First-principles data

Crystal, Space group, Method, Result
Ba2H6MgO6, P21/c, r2SCAN shifted to the HSE06 gap, "refractive index at 589 nm nearly parallel to a* 1.70; refractive index at 589 nm for light polarized along b 1.71; n (λ = 589 nm, E at 7° to c) 1.72"
Gd2O11Ti4, C2/c, HSE06, "calculated smallest direct band-gap energy E_g,dir 4.88 eV"
NiScZn4, C2/m, r2SCAN, bare Drude plasma energy 4.69 eV; minimum unscreened plasma energy over polarizations 3.91 eV; lowest plasmon energy 13.19 eV; Q_LSP (−ε′/ε″) at 633 nm 0.43; fraction of incident sunlight absorbed by an opaque specimen 33 %; light transmittance τ_v of a 10 nm layer 25 %
Co3Sn2, Pnma, r2SCAN, 3d orbital population per Co atom (occupied states) 7.9; Co 3d-band center vs. E_F (occupied states) -2.40 eV; 5s orbital population per Sn atom (occupied states) 1.5; Sn 5s-band center vs. E_F (occupied states) -8.10 eV; 5p orbital population per Sn atom (occupied states) 2.9; Sn 5p-band center vs. E_F (occupied states) -3.85 eV